DFT results

WMoSeTe3 in P3m1 (+0.75% shear strain between [11-20] and [1-100]) was studied in rev-vdW-DF2, where its total energy per atom referenced to zero strain equals 0.230 meV per atom and its τ equals 0.417 GPa.

Within GFN1-xTB (tight binding), monoclinic RuCo2NiSi8 in Cm, no. 8 (+6.75% shear strain between [001] and [010]) (remark: doubtful: this method may have relaxed the cell to another structure than the given one) is found to have a total energy per atom referenced to zero strain of 8.269 meV per atom and a τ of 2.528 GPa.

tetragonal RuPdZnPb in P4mm, no. 99 (+0.8% biaxial strain in the (001) plane) was studied in PET-MAD-S 1.6 (machine-learned potential), where its total energy per atom referenced to zero strain equals 1.389 meV per atom and its average in-plane normal stress (+ tensile, − compressive) equals 1.720 GPa.

Within DFT (PBEsol), tetragonal Li4SrSe2I2 in P4/mmm, no. 123 (+1.5% shear strain between [001] and [100]) is found to have a total energy per atom referenced to zero strain of 0.144 meV per atom and a τ of 0.110 GPa.

Within rigid-ion Morse (force field), rutile stannic oxide (-0.8% uniaxial strain along [001]) is found to have a total energy per atom referenced to zero strain of 0.857 meV per atom and a σ_uniaxial (tensile > 0) of -2.861 GPa.

Within DFT (PBE), ferroelectric LN (+1.2% biaxial strain in the (11-20) plane) is found to have a total energy per atom referenced to zero strain of 1.910 meV per atom and an average in-plane normal stress (+ tensile, − compressive) of 2.487 GPa.

Within PET-OMat-S (machine-learned potential), cubic samarium monosulphide in Fm-3m, no. 225 (+2% uniaxial strain along [110]) is found to have a total energy per atom referenced to zero strain of 0.789 meV per atom and a σ_uniaxial (tensile > 0) of 0.700 GPa.

Within DFT (PBE), orthorhombic Cd2ZnSeTe2 in Imm2, no. 44 (+2% biaxial strain in the (100) plane) is found to have a total energy per atom referenced to zero strain of 5.582 meV per atom and an average in-plane normal stress (+ tensile, − compressive) of 1.401 GPa.

Within PET-OMAD-S (machine-learned potential), rutile GeO2 in P42/mnm (-1.5% uniaxial strain along [001]) is found to have a total energy per atom referenced to zero strain of 2.812 meV per atom and a σ_uniaxial (tensile > 0) of -6.392 GPa.

CuGaCr4S8 in F-43m (-2% uniaxial strain along [111]) was studied in MACE-MPA-0 (machine-learned potential), where its total energy per atom referenced to zero strain equals 2.463 meV per atom and its σ_uniaxial (tensile > 0) equals -2.180 GPa.

Within DFT (PBEsol), CdP4 in P21/c (+2.25% uniaxial strain along [001]) is found to have a total energy per atom referenced to zero strain of 2.966 meV per atom and a σ_uniaxial (tensile > 0) of 2.144 GPa.

CaZnO2 in P3m1 (+2% biaxial strain in the (0001) plane, other dimensions held) was studied in DFT (PBEsol), where its total energy per atom referenced to zero strain equals 8.997 meV per atom and its average in-plane normal stress (+ tensile, − compressive) equals 6.360 GPa.